Within HSEsol, the (001) surface of monoclinic Au3O4 in P2_1/c (thickness t = 8.1 Å) is found to have a near-Fermi-level density of states (DOS, window half-width ≈ 0.2 eV) of 0.405 states/eV per atom.
A slab cut parallel to the (001) plane of Y6Ru5Ag (t_film ≈ 7 Å, surface ∥ parent {110}_cubic, outermost Ru → Fe) was studied in LDA, where its near-Fermi-level density of states (DOS, window half-width ≈ 0.2 eV) equals 1.769 states/eV per atom, its spin polarisation in the vicinity of the Fermi level equals -62.57 % and its largest on-site spin moment equals 2.245 Bohr magnetons.
Within OFR2, the (010) surface of orthorhombic WHg2TlF6 in Immm (thickness t = 7.8 Å) is found to have a near-Fermi-level density of states (DOS, window half-width ≈ 0.2 eV) of 1.507 states/eV per atom.
tetragonal Hf2NbCN2 in I4mm was studied in r2SCAN+SOC, where its near-Fermi-level density of states (DOS, window half-width ≈ 0.2 eV) equals 0.291 states/eV per atom.
Within PBEsol, the (101) surface of tetragonal Sc4AgZn in P4/mmm (thickness t = 9.4 Å) is found to have a near-Fermi-level density of states (DOS, window half-width ≈ 0.2 eV) of 1.578 states/eV per atom.
The (111) surface of cubic Pu3Ga (thickness t = 7.7 Å) was studied in LDA (remark: not the ground state), where its near-Fermi-level density of states (DOS, window half-width ≈ 0.2 eV) equals 3.863 states/eV per atom and its spin polarisation in the vicinity of the Fermi level equals 69.32 %.
The (110) surface of tetragonal Hf5TaFe4 in P4/mmm (thickness t = 4.4 Å) was studied in r²SCAN, where its near-Fermi-level density of states (DOS, window half-width ≈ 0.2 eV) equals 1.113 states/eV per atom.
Within r²SCAN, PdNiGeSi in Pmn21 is found to have a near-Fermi-level density of states (DOS, window half-width ≈ 0.2 eV) of 0.268 states/eV per atom.
Within PBEsol, a (11-20) film of In2CoNiSb2 (about 9 Å thick ({110} on the underlying cubic axes)) is found to have a near-Fermi-level density of states (DOS, window half-width ≈ 0.2 eV) of 0.627 states/eV per atom.
Within PBEsol, the (010) surface of monoclinic CeNbO4 (thickness t = 16.8 Å) is found to have a near-Fermi-level density of states (DOS, window half-width ≈ 0.2 eV) of 1.320 states/eV per atom, a spin polarisation in the vicinity of the Fermi level of 97.16 % and a largest on-site spin moment of 0.871 Bohr magnetons.
Within PBEsol, a (110) film of HgTl (about 11 Å thick, with Zn for the outermost Hg) is found to have a near-Fermi-level density of states (DOS, window half-width ≈ 0.2 eV) of 0.473 states/eV per atom.
orthorhombic Au2SnBi in Pmmn was studied in HSE06, where its near-Fermi-level density of states (DOS, window half-width ≈ 0.2 eV) equals 0.360 states/eV per atom.
The (111) surface of cubic VRh3 in Pm-3m (thickness t = 8.7 Å) was studied in MVS, where its near-Fermi-level density of states (DOS, window half-width ≈ 0.2 eV) equals 1.136 states/eV per atom.
Within BLYP, the (101) surface of tetragonal Ta5RhPt4 in P4/mmm (thickness t = 11.1 Å) is found to have a near-Fermi-level density of states (DOS, window half-width ≈ 0.2 eV) of 0.874 states/eV per atom.
Within HSE06, Ca2Mg3Au2Ga in Cm is found to have a near-Fermi-level density of states (DOS, window half-width ≈ 0.2 eV) of 0.415 states/eV per atom.
Within r²SCAN, tetragonal CaNiSiGe2 in I4mm is found to have a near-Fermi-level density of states (DOS, window half-width ≈ 0.2 eV) of 0.304 states/eV per atom.
A slab cut parallel to the (110) plane of Y5Te (film thickness ~13 Å) was studied in HSE06, where its near-Fermi-level density of states (DOS, window half-width ≈ 0.2 eV) equals 1.000 states/eV per atom.
The (100) surface of tetragonal SrMgAu5 in I-4m2 (thickness t = 14.3 Å) was studied in vdW-DF-cx, where its near-Fermi-level density of states (DOS, window half-width ≈ 0.2 eV) equals 0.299 states/eV per atom.
Within LDA, the (100) surface of monoclinic Hf3Zr2Ti2N7 in C2/m (thickness t = 9.8 Å) is found to have a near-Fermi-level density of states (DOS, window half-width ≈ 0.2 eV) of 0.398 states/eV per atom.
Within PBEsol, the (001) surface of cubic MoAl in Fd-3m (thickness t = 4.6 Å) is found to have a near-Fermi-level density of states (DOS, window half-width ≈ 0.2 eV) of 1.011 states/eV per atom.
The (110) surface of tetragonal Ta2Pd3 in I4/mmm (thickness t = 4.0 Å) was studied in r2SCAN+SOC, where its near-Fermi-level density of states (DOS, window half-width ≈ 0.2 eV) equals 0.942 states/eV per atom.
Within PBEsol, the (001) surface of Sc4In2O in I4/mmm (7.5 Å film) is found to have a near-Fermi-level density of states (DOS, window half-width ≈ 0.2 eV) of 0.600 states/eV per atom.
The (110) surface of LaYGa2 in P4/mmm (15.3 Å film) was studied in optPBE-vdW, where its near-Fermi-level density of states (DOS, window half-width ≈ 0.2 eV) equals 0.625 states/eV per atom.
The (010) surface of orthorhombic Pd2Ni3GeSi3 in Amm2 (thickness t = 5.4 Å) was studied in PBEsol, where its near-Fermi-level density of states (DOS, window half-width ≈ 0.2 eV) equals 0.668 states/eV per atom.
The (110) surface of tetragonal Fe2Al in I4_1/amd (thickness t = 7.6 Å) was studied in HSE06, where its near-Fermi-level density of states (DOS, window half-width ≈ 0.2 eV) equals 0.307 states/eV per atom, its spin polarisation in the vicinity of the Fermi level equals -13.84 % and its largest on-site spin moment equals 3.113 Bohr magnetons.
Within r²SCAN, the (100) surface of InAu2Sb in Pmmn (6.5 Å film) is found to have a near-Fermi-level density of states (DOS, window half-width ≈ 0.2 eV) of 0.302 states/eV per atom.
An atomically thin sheet of monoclinic HfZr2Se2Te4 in Cm (layer count 2) was studied in GAM, where its near-Fermi-level density of states (DOS, window half-width ≈ 0.2 eV) equals 0.220 states/eV per atom.
A (110) film of Ru2Rh2NiAl5 (about 8 Å thick, with Pt for the outermost Ru) was studied in LDA (remark: doubtful), where its near-Fermi-level density of states (DOS, window half-width ≈ 0.2 eV) equals 0.371 states/eV per atom.
The (311) surface of L12 PdCu3 (thickness t = 6.6 Å) was studied in PBEsol (remark: doubtful), where its near-Fermi-level density of states (DOS, window half-width ≈ 0.2 eV) equals 0.367 states/eV per atom.
Within r²SCAN, the (110) surface of tetragonal Ta2AuAl in P4/mmm (thickness t = 8.1 Å) is found to have a near-Fermi-level density of states (DOS, window half-width ≈ 0.2 eV) of 0.481 states/eV per atom.
The (11-20) surface of hexagonal TaSnSe2 in P-6m2 (thickness t = 8.5 Å) was studied in r²SCAN, where its near-Fermi-level density of states (DOS, window half-width ≈ 0.2 eV) equals 0.338 states/eV per atom.
Within PBEsol, tetragonal W2RuPt in I4/mmm is found to have a near-Fermi-level density of states (DOS, window half-width ≈ 0.2 eV) of 0.455 states/eV per atom, an average band velocity magnitude at EF of 6.859 10⁵ m/s, a Hill-averaged shear modulus GH of 178.4 GPa, a Hill Young's modulus EH of 454.3 GPa, an elastic tensor component C11 of 469.4 GPa and an elastic tensor component C12 of 312.0 GPa.